We ran PET-OMat-S+D3(BJ) (machine-learned potential) on PdO<sub>2</sub> (palladium oxide) (#186) ((0001)-plane biaxial strain: +1%) and found that its mean lattice thermal conductivity at 300 K is 161.7 W/(m K), its lattice thermal conductivity across the c axis at 300 K is 240.7 W/(m K), its lattice thermal conductivity along the c axis at 300 K is 3.854 W/(m K) and its mean lattice thermal conductivity at 300 K with a single isotope of each element is 195.9 W/(m K).

When La<sub>4</sub>BiAsSb<sub>2</sub> (#10) is calculated with DFT (LDA), the density of states within about 0.2 eV of the Fermi level is 0.147 states/eV per atom.

When ordered CaHf<sub>0.5</sub>Zr<sub>0.5</sub>Sb<sub>1.5</sub>P<sub>0.5</sub> (#6) is calculated with DFT (r2SCAN), the volume is 26.3 Å³/atom.

When Mg4PtCuGe2 (P-6m2) is calculated with DFT (r2SCAN), the density is 5.926 g/cm³, the mean distance to the nearest neighbour is 2.674 Å, the lattice constant a is 4.346 Å, the lattice constant c is 8.586 Å and the mean distance from the Cu site to its 11 nearest neighbours is 2.786 Å.